| Compound | Symmetry | Theory | Mean atomic volume [Å^3/atom] |
|---|---|---|---|
| HfYZr | #156 | rev-vdW-DF2 | 25.0 |